First-principles data

Task: estimate the rev-vdW-DF2//r²SCAN+rVV10 result for the reaction [C2H5O]* + Ru(EtCp)2 → EtCp* + [C2H5O]Ru(EtCp) (Ru(EtCp)2 = bis(ethylcyclopentadienyl)ruthenium) at a full inhibitor layer of ethanol (bound by EtOH + OH* → C2H5O* + H2O; 4.1 per nm²) on amorphous TiO2 with 4.1 OH per nm² (1.46 nm² cell) (remark: not checked against measurements; one patch of a glass that a learned potential made).
Answer: reaction energy (from the separated reactants to the separated products) 2.44 eV

Q: What does rev-vdW-DF2 give for the step in which adsorbed CH2NC and adsorbed O react to give adsorbed CHNC and adsorbed OH on Ru(0001) (remark: not checked against measurements)?
A: The reaction energy (each species adsorbed separately) is 0.61 eV.